Computed values

Formula & Symmetry & System & Method & Result \\
\hline
MgFeIr4Ga2 & P4/mmm & (101) surface, ending in MgFe over 2 Ir & r2SCAN & vacuum work function 3.8 eV \\
HfSi2O6 & No. 15 & (11-1)-oriented surface, O-terminated, with Si beneath & r2SCAN & outward relaxation of surface O atoms relative to the slab center -0.18 Å \\